[r²SCAN+rVV10] Mg2CdZn2Se5 [Imm2]: RMS atomic displacement (Zn, a axis, 298 K) = 0.124 Å, RMS atomic displacement (Zn, b axis, 298 K) = 0.120 Å, 298 K rms displacement ⟨u_c²⟩^(1/2) of zinc atoms = 0.128 Å, RMS atomic displacement (Se, a axis, 298 K) = 0.112 Å, RMS atomic displacement (Se, b axis, 298 K) = 0.110 Å, 298 K rms displacement ⟨u_c²⟩^(1/2) of selenium atoms = 0.114 Å
[DFT-r2SCAN] Ca2ZrIr3 [P63/mmc]: electric field gradient V_zz at Ir = 31.6 ×10²¹ V/m², asymmetry parameter of the electric field gradient at Ir = 0.24, absolute value of eQV_zz/h at the iridium nucleus = 623 MHz, highest-frequency Ir NQR line = 315 MHz